Mn5Si3-type Y₅Si₃, substitutional Lu on the Y site (15-fold site), substituted fraction x = 1/20 / HSE06 / electronic DOS in a window of about ±0.4 eV centered on the Fermi energy 0.430 states/eV per atom
RhZn₇ [Fm-3m, No. 225], neutral interstitial C, cell size N_atoms = 32 / PBEsol / electronic DOS in a window of about ±0.4 eV centered on the Fermi energy 0.299 states/eV per atom
LaNiAl4Ge2 [R-3m], neutral Ge vacancy, 32-atom cell / HLE17 (remark: doubtful: the average over energy may be far from the value at the Fermi level itself, and can even change the other way) / electronic DOS in a window of about ±0.4 eV centered on the Fermi energy 0.679 states/eV per atom
HfTa7C8 [P2/m], neutral Hf-on-Ta antisite (site 1 of 5), 32-atom cell / r²SCAN / electronic DOS in a window of about ±0.4 eV centered on the Fermi energy 0.283 states/eV per atom
MgSc3Au2 [Pmc21], Sn substituting for Mg, 1 in 4 / r²SCAN / electronic DOS in a window of about ±0.4 eV centered on the Fermi energy 0.611 states/eV per atom
TiVO₄ [C222₁, No. 20] / WC / electronic DOS in a window of about ±0.4 eV centered on the Fermi energy 0.354 states/eV per atom / DOS spin polarization near E_F 88.73 % / maximum local spin moment 0.941 μB
Hf₃Ti₂S₂Se₈ [C2/m, No. 12] / rVV10 / electronic DOS in a window of about ±0.4 eV centered on the Fermi energy 0.255 states/eV per atom
PtAlO₄ [I4₁md, No. 109], substitutional N on the O site (next to 2 Al and 1 Pt), substituted fraction x = 1/16 / PBEsol / electronic DOS in a window of about ±0.4 eV centered on the Fermi energy 0.430 states/eV per atom